DFT results

| Crystal | Space group | Functional | Calculated electronic band gap [eV] |
|---|---|---|---|
| BaCaAu4Si4 | Cmmm | HSEsol | 0.0 |